{"formula": "CH3N(CH3)CHC(CH2)O on the Ni/Si-terminated NiSi(010) surface (b < a < c setting)", "xc": "rev-vdW-DF2", "remark": "this method missed its lab check", "E_form using CH4, H2O, NH3 and H2 gases as references [eV]": 3.35}
{"formula": "interstitial H near the interface of HfO2 on Ge(001)", "case": "0.1 Å into the Ge from interface 2, the lower (001) face of Ge against HfO2, bonded to 1 O at charge +1, bonded to 1 O at charge -1, Fermi level at the VBM of Ge, against H2 molecules", "xc": "HISS", "remark": "one site in one model; includes a wider rearrangement of the stack; its depth differs with its charge; not checked against measurements", "formation energy (q = +1) [eV]": -2.54}
{"formula": "Sc(CH3C(O)CHC(CH2)O)(acac) adsorbed on Sc/Si-terminated ScSi(010) (axes c < a < b)", "case": "acac: acetylacetonate", "xc": "optB88-vdW//rev-vdW-DF2", "remark": "the same calculation in rev-vdW-DF2 missed its lab check", "formation energy taking Sc(s), CH4(g), H2O(g) and H2(g) as the reference states [eV]": 0.91}
{"formula": "NH2 adsorbed on Rh(211) with an Cl precoverage of 5.6 nm⁻²", "case": "1.07 nm² surface supercell", "xc": "r²SCAN+rVV10//rev-vdW-DF2", "remark": "the same calculation in rev-vdW-DF2 missed its lab check on clean surfaces; the slab's lower magnetic state isn't used", "formation energy ΔE_f with respect to gaseous NH3 and H2 [eV]": -0.55, "E_ads − E_ads(clean surface), positive if weaker [eV]": 0.52}
{"formula": "adsorbed CHOH on Al-terminated NiAl(100)", "xc": "RPBE//rev-vdW-DF2", "remark": "the same calculation in rev-vdW-DF2 missed its lab check", "formation energy E_f with respect to gaseous CH4, H2O and H2 [eV]": 1.50}
{"formula": "O_i in a-In-Ga-Zn-O (In:Ga:Zn = 5:1:3)", "case": "site whose q = 0 relaxed structure is a peroxide, cation distances 2.03 Å (Zn), 2.18 Å (In) and 2.65 Å (In) for one O, 2.10 and 2.16 Å (both In) for the other, n-type limit with E_F at the CBM, ½O2 reservoir", "xc": "HISS", "remark": "a learned potential made the glass; not checked against measurements, and a related check on crystals missed; one site in one model", "defect formation energy, q = -2 [eV]": -1.31}
{"formula": "H atom in an interstitial position near the boundary between orthorhombic Hf0.5Zr0.5O2(100) and amorphous SiO2", "case": "1.8 Å into the amorphous SiO2 from interface 1, bonded to 1 O at charge +1, bonded to 1 Si at charge -1, Fermi level at the VBM of orthorhombic Hf0.5Zr0.5O2, against H2 molecules", "xc": "HSE", "remark": "one site in one model; its depth differs with its charge; not checked against measurements", "formation energy (q = +1) [eV]": -3.84, "formation energy (q = -1) [eV]": 4.34}
{"formula": "CHOH* on CH2CHCH2-precovered Ir(211), 1.8 CH2CHCH2 nm⁻²", "case": "1.09 nm² surface supercell", "xc": "optB88-vdW//rev-vdW-DF2", "remark": "the same calculation in rev-vdW-DF2 missed its lab check on clean surfaces", "formation energy E_f with respect to gaseous CH4, H2O and H2 [eV]": 0.46, "E_ads − E_ads(clean surface), positive if weaker [eV]": -0.01}
{"formula": "Rh(PF3) adsorbate on RhSi(011) in the MnP structure type (axis setting b < a < c), Si-terminated and precovered with 15.2 Si atoms per nm²", "case": "1.58 nm² surface supercell", "xc": "rev-vdW-DF2", "remark": "this method missed its lab check on clean surfaces", "formation energy taking Rh(s), HF(g), PH3(g) and H2(g) as the reference states [eV]": -3.75, "E_ads − E_ads(clean surface), positive if weaker [eV]": -1.19}
{"formula": "adsorbed cyclo-CH(SiH)CHCHCHCH on the Si-terminated (210) surface of HfSi (indexed with b < c < a)", "xc": "RPBE//rev-vdW-DF2", "remark": "the same calculation in rev-vdW-DF2 missed its lab check", "formation energy E_f with respect to gaseous SiH4, CH4 and H2 [eV]": 6.43}
{"formula": "O interstitial near the amorphous Al2O3/amorphous InGa3Zn2O8 interface", "case": "4.4 Å into the amorphous InGa3Zn2O8 from interface 1, bonded to 1 In + 2 O at charge +2, bonded to 1 Ga + 1 In + 1 Zn at charge -2, Fermi level at the VBM of amorphous InGa3Zn2O8, against O2 molecules", "xc": "r²SCAN", "remark": "one site in one model; not checked against measurements", "formation energy (q = 0) [eV]": 0.79}
{"formula": "interstitial O near the interface of HfO2 on GaN(0001)", "case": "1.0 Å into the amorphous HfO2 from interface 1, the Ga face, (0001), of GaN against HfO2, bonded to 2 Ga + 1 N at charge +2, bonded to 1 Ga + 2 Hf at charge -2, Fermi level at the VBM of GaN, against O2 molecules", "xc": "HSE", "remark": "one site in one model; the defect moves or rebonds away from this site; not checked against measurements", "formation energy (q = 0) [eV]": 0.74}
{"formula": "O vacancy near the amorphous ZrO2/amorphous SiO2 interface", "case": "5.7 Å into the a-ZrO2 layer from interface 2, bonded to 3 Zr, E_F at E_V(a-ZrO2), reference: O2 molecules", "xc": "HSE", "remark": "one site in one model; not checked against measurements", "formation energy (q = +1) [eV]": 2.75, "formation energy (q = 0) [eV]": 6.27, "formation energy (q = -1) [eV]": 10.93, "formation energy (q = -2) [eV]": 15.70}
{"formula": "oxygen vacancy in amorphous In–Mg–O (In:Mg = 5:1)", "case": "site-averaged, E_F at the CBM, relative to ½O2", "xc": "HISS", "remark": "a learned potential made the glass; not checked against measurements", "defect formation energy, q = +2 [eV]": 3.18}
{"formula": "O interstitial near the amorphous HfO2/amorphous SiO2 interface", "case": "5.0 Å into the amorphous SiO2 from interface 1, bonded to 1 O + 1 Si at charge 0, bonded to 2 Si at charge -2, Fermi level at the VBM of amorphous HfO2, against O2 molecules", "xc": "HISS", "remark": "one site in one model; not checked against measurements", "formation energy (q = 0) [eV]": 1.29, "formation energy (q = -1) [eV]": 5.38, "formation energy (q = -2) [eV]": 9.59}
{"formula": "O vacancy near the interface of a ZrO2 and SiO2 bilayer on Si(001), ZrO2 outermost", "case": "1.7 Å into the amorphous SiO2 from interface 3, the second interface of SiO2 with ZrO2, at a site bonded to 2 Si, Fermi level at the VBM of Si, against O2 molecules", "xc": "r²SCAN", "remark": "one site in one model; includes a wider rearrangement of the stack; not converged with the cell's size; not checked against measurements", "formation energy (q = +2) [eV]": 6.36}